Simulation summary

* stannite-type Cu₂HgSnTe₄, (001) plane strained biaxially by +2.25%: DFT-PBEsol volume 29.9 Å^3/atom